According to r²SCAN-D4//PBE0-D3(BJ), the gas-phase reaction Si(NMe2)(OMe)3 → SiH(OMe)3 + MeN=CH2 (remark: not checked against measurements; a structure keeps a stray imaginary mode) has an activation enthalpy at 298 K (one step) of 310.3 kJ/mol. At the PBEsol ΔSCF on r²SCAN+rVV10 geometries level, a C atom (in C4H12NOSi; bonded to 2 H, N and C; one of 2 alike) of the adsorbed product of the step O-SiH2(NEt2)* + N2O → O-SiH(NEt2)(OH)* + N2 (earlier: SiH2(NEt2)2 binds at O-H and loses NEt2 as HNEt2) on SiO₂(101) (α-cristobalite, single SiOH: 4.9 nm⁻²) (adsorption density 0.61 nm⁻²) (remark: its lab check passed, but had no case like this; the product may have lower forms) shows a core-level C 1s binding energy (from the vacuum level of the adsorbate-free surface, calibrated to one measured line) of 290.98 eV. At the r²SCAN + T-matrix and Boltzmann transport level, Ru incorporated on the Ga sublattice (RuGa) in hexagonal GaN (1×10²⁰ cm⁻³ of defects in the +1 charge state, neglecting phonon-carrier scattering) (remark: this method missed its lab check on dopants that give free carriers; the defect's scattering is probably a little low) shows a mean phonon-defect scattering rate (1 THz) of 0.033 ns⁻¹, a mean phonon-defect scattering rate (1.5 THz) of 0.21 ns⁻¹, a mean phonon-defect scattering rate (2 THz) of 0.97 ns⁻¹, a mean phonon-defect scattering rate (3 THz) of 36 ns⁻¹, a mean phonon-defect scattering rate (4 THz) of 75 ns⁻¹ and a mean phonon-defect scattering rate (6 THz) of 37 ns⁻¹. According to LAK on r²SCAN geometries, a Zn atom (neighbours O at 1.96, 1.96, 2.08 and 2.20 Å; H at 1.75 Å; nearest metal Ga at 2.84 Å; 1.75 Å from the defect) at an O vacancy holding two H (charge +1; as two H on metals; the missing O was bonded to 1 Ga and 2 Zn; nearest metals Zn at 1.7 Å, Zn at 2.6 Å, Ga at 3.5 Å, Zn at 3.5 Å and Zn at 3.5 Å) in amorphous InGaZnO4 (remark: a learned potential made the glass; the isotropic part lacks core polarization; this form is never the stable one in HSE06) has an isotropic ⁶⁷Zn hyperfine coupling of 26.9 MHz, a principal ⁶⁷Zn hyperfine value (smallest in size) of 13.2 MHz, a principal ⁶⁷Zn hyperfine value (middle in size) of 24.8 MHz and a principal ⁶⁷Zn hyperfine value (largest in size) of 42.7 MHz.